Computed values

Rh6PdCu in C2/m, +1.5% biaxial strain in the (001) plane, other dimensions held | HSE06 | computed electronic band gap 0.00 eV